{"formula": "hydroxylated monoclinic HfO2 (-111) facet with 2.3 terminal OH and 2.3 μ-OH groups per nm²", "case": "O atom (in ClHHfO; bonded to H and Hf, and to Hf of the surface) of the adsorbed product of the step (O)2HfCl2* + H2O → (O)2HfCl(OH)* + HCl (earlier: HfCl4 binds at O-H and loses Cl as HCl, then the grafted group loses Cl as HCl to another O-H), surface coverage 0.76 nm⁻²", "xc": "r2SCAN+rVV10", "remark": "the product may have lower forms", "r(O-H) [Å]": 0.97, "r(O-Hf) [Å]": 2.02, "O–Hf(surf) bond length [Å]": 2.31, "height above the topmost non-hydrogen atom of the adsorbate-free surface [Å]": 0.6}
{"formula": "amorphous Al2O3 surface at a coverage of 7.2 OH per nm²", "case": "surface O atom (bonded to 2 H and Al; 0.1 Å below the adsorbate-free surface's top heavy atom) beside intact adsorbed MoF6, surface coverage 0.90 nm⁻²", "xc": "r2SCAN+rVV10", "remark": "one small patch, and a learned potential made the glass; the surface is metastable, as it has a lower form; includes a rearrangement of the slab; at best metastable, as a reacted form is lower; a bond of the surface opens", "r(O-H) [Å]": 0.96, "r(O-Al) [Å]": 1.97}
{"formula": "amorphous InGaZnO4 with 6.9 OH per nm²", "case": "O atom (in H3OSi; bonded to H and Si; accepting an H bond from O, donating an H bond to O) of the adsorbed product of the step O-SiH3* + H2O → O-SiH2(OH)* + H2 (earlier: SiH3(NiPr2) binds at O-H and loses NiPr2 as HNiPr2), coverage 0.86 per nm²", "xc": "r2SCAN+rVV10", "remark": "one small patch, and a learned potential made the glass; the surface is metastable, as it has a lower form; the product may have lower forms", "r(O-H) [Å]": 1.00, "r(O-Si) [Å]": 1.63, "H-to-acceptor distance in the hydrogen bond received from oxygen [Å]": 2.07, "hydrogen-bond distance from the donated H to the O acceptor [Å]": 1.62, "height above the topmost non-hydrogen atom of the adsorbate-free surface [Å]": 0.0}
{"formula": "SiO2(101) (α-cristobalite, single SiOH: 4.9 nm⁻²)", "case": "O atom (in C2H6InO3; bonded to H and O; accepting 2 H bonds from O, donating an H bond to O) of the adsorbed product of the step O-InMe2* + O3 → O-InMe(CH2-OOOH)* (earlier: InMe3 binds at O-H and loses Me as CH4), surface coverage 0.61 nm⁻²", "xc": "r2SCAN+rVV10", "remark": "the product may have lower forms", "r(O-H) [Å]": 1.02, "r(O-O) [Å]": 1.45, "shortest H-bond length H···A (accepted from O) [Å]": 1.83, "hydrogen-bond distance from the donated H to the O acceptor [Å]": 1.55, "height above the topmost non-hydrogen atom of the adsorbate-free surface [Å]": 1.0}